We ran r2SCAN meta-GGA on CaCu₃Mg₂ (space group P6₃/mmc) and found that its unscreened Drude plasma energy is 5.43 eV, its lowest of the three principal unscreened plasma energies is 5.20 eV, its energy of the lowest-lying plasmon is 11.54 eV, its localized surface plasmon resonance quality factor −ε1/ε2 at 633 nm is 1.8, its solar absorptance at zero transmittance is 22 % and its T_lum (film thickness 10 nm) is 41 %.

We ran r2SCAN meta-GGA on AgHfZn₁₄ (space group Amm2) and found that its unscreened Drude plasma energy is 4.87 eV, its lowest of the three principal unscreened plasma energies is 4.45 eV, its energy of the lowest-lying plasmon is 12.88 eV, its localized surface plasmon resonance quality factor −ε1/ε2 at 633 nm is 0.46, its solar absorptance at zero transmittance is 26 % and its T_lum (film thickness 10 nm) is 12 %.